DFT results

- C on Sn's site in free-standing monolayer 1T-SnS2: dielectric-dependent range-separated hybrid r²SCAN (remark: such values missed their lab check) charge-state transition level (0/1-) referenced to the VBM 3.01 eV, charge-state transition level (0/1-) under the CBM 0.57 eV, CTL (0/-1) w.r.t. vacuum -5.01 eV, charge-state transition level (2+/0) referenced to the VBM 1.28 eV, charge-state transition level (2+/0) under the CBM 2.30 eV, CTL (+2/0) w.r.t. vacuum -6.75 eV
- monoclinic Pt₃Si: rev-vdW-DF2 nearest-neighbor Pt-Pt distance 2.786 Å, shortest platinum-silicon distance 2.354 Å, nearest-neighbor Si-Si distance 3.371 Å
- gaseous GeF4(PMe3), name: tetrafluoro(trimethylphosphine)germanium: ωB97X-D3(BJ) zero-point energy E_ZP 3.407 eV
- gaseous Mo(NMe2), name: (dimethylamido)molybdenum: ωB97M-V//ωB97X-D3(BJ) energy of the relaxed cation relative to the cation at the neutral geometry -0.08 eV, energy change on structural relaxation of the anion after vertical electron attachment -0.04 eV